tetragonal RuNiCuAl2 [#107] was studied in GGA-PBEsol (remark: without LO-TO splitting), where its highest phonon wavenumber at q = 0 (without LO–TO splitting) equals 333 cm^-1.
Within SOGGA11, RuRhCdSn [F-43m] (remark: without LO-TO splitting) is found to have a highest phonon wavenumber at q = 0 (without LO–TO splitting) of 177 cm^-1.
tetragonal Mo2H [#141] was studied in PET-MAD-S 1.6 (machine-learned potential) (remark: without LO-TO splitting), where its highest phonon wavenumber at q = 0 (without LO–TO splitting) equals 1084 cm^-1.
Ag2Cu [P4/nmm] was studied in EAM (force field) (remark: without LO-TO splitting), where its highest phonon wavenumber at q = 0 (without LO–TO splitting) equals 214 cm^-1.
orthorhombic GeSi5C2 [#38] was studied in PET-OMAD-S (machine-learned potential) (remark: without LO-TO splitting), where its highest phonon wavenumber at q = 0 (without LO–TO splitting) equals 641 cm^-1.
rhombohedral GeSc2STe3 [#160] was studied in rVV10 (remark: without LO-TO splitting), where its highest phonon wavenumber at q = 0 (without LO–TO splitting) equals 266 cm^-1.
Within r2SCAN meta-GGA, monoclinic Ca2Si3O8 [#12] (with the lattice vectors of Ca2Ge3O8) (remark: without LO-TO splitting) is found to have a highest phonon wavenumber at q = 0 (without LO–TO splitting) of 753 cm^-1.
Within r2SCAN meta-GGA, monoclinic Ba2Al2O5 [#12] (remark: without LO-TO splitting) is found to have a highest phonon wavenumber at q = 0 (without LO–TO splitting) of 737 cm^-1.
rhombohedral Mg2CdZn2Se5 [#160] was studied in PET-OMat-S (machine-learned potential) (remark: without LO-TO splitting), where its highest phonon wavenumber at q = 0 (without LO–TO splitting) equals 309 cm^-1.
monoclinic ZrAg2In [#10] was studied in r2SCAN meta-GGA (remark: doubtful; without LO-TO splitting), where its highest phonon wavenumber at q = 0 (without LO–TO splitting) equals 173 cm^-1.
Within GGA-PBEsol, trigonal Sc3YAl2N6 [#164] (remark: without LO-TO splitting) is found to have a highest phonon wavenumber at q = 0 (without LO–TO splitting) of 692 cm^-1.
tetragonal V2Mn3 [#139] was studied in r2SCAN meta-GGA (remark: doubtful: a missing or small moment may come from starting with too little spin, or none; without LO-TO splitting), where its highest phonon wavenumber at q = 0 (without LO–TO splitting) equals 345 cm^-1.
W5Ag [Cmmm] (+2% biaxial strain in the (001) plane) was studied in EAM (force field) (remark: without LO-TO splitting), where its highest phonon wavenumber at q = 0 (without LO–TO splitting) equals 227 cm^-1.
V3IrGeSi3 [R3] was studied in PET-OMat-S (machine-learned potential) (remark: without LO-TO splitting), where its highest phonon wavenumber at q = 0 (without LO–TO splitting) equals 420 cm^-1.
monoclinic SrHfV2O8 [#12] was studied in GGA-PBEsol (remark: without LO-TO splitting), where its highest phonon wavenumber at q = 0 (without LO–TO splitting) equals 961 cm^-1.
Within r2SCAN meta-GGA, trigonal Ca3Zn5S5Se3 [#156] (remark: without LO-TO splitting) is found to have a highest phonon wavenumber at q = 0 (without LO–TO splitting) of 381 cm^-1.
Cu2InGaS4 [I-4] (+1.8% shear strain between [001] and [110]) was studied in GGA-PBEsol (remark: without LO-TO splitting), where its highest phonon wavenumber at q = 0 (without LO–TO splitting) equals 340 cm^-1.
Within GGA-PBEsol, Cd2Au3Si [R-3m] (remark: without LO-TO splitting) is found to have a highest phonon wavenumber at q = 0 (without LO–TO splitting) of 327 cm^-1.
Ba2Nb2O7 [C2/m] was studied in r2SCAN+D3(BJ) (remark: without LO-TO splitting), where its highest phonon wavenumber at q = 0 (without LO–TO splitting) equals 893 cm^-1.
Within PET-OMat-S (machine-learned potential), CaIrRuGe2 [I-4m2] (on the lattice of CaCoRuGe2) (remark: without LO-TO splitting) is found to have a highest phonon wavenumber at q = 0 (without LO–TO splitting) of 284 cm^-1.
Within PET-OMat-S (machine-learned potential), orthorhombic MgScInAl [#47] (remark: without LO-TO splitting) is found to have a highest phonon wavenumber at q = 0 (without LO–TO splitting) of 281 cm^-1.
HfFeIrZn [F-43m] (on the lattice of TiFeIrZn) was studied in MACE-MPA-0 (machine-learned potential) (remark: without LO-TO splitting), where its highest phonon wavenumber at q = 0 (without LO–TO splitting) equals 229 cm^-1.
Within GGA-PBEsol, pseudobrookite-type aluminum titanate (-1.2% uniaxial strain parallel to [010]) (remark: without LO-TO splitting) is found to have a highest phonon wavenumber at q = 0 (without LO–TO splitting) of 884 cm^-1.
Ta5Fe [P4/mmm] (-2.4% biaxial strain in the (100) plane) was studied in EAM (force field) (remark: without LO-TO splitting), where its highest phonon wavenumber at q = 0 (without LO–TO splitting) equals 208 cm^-1.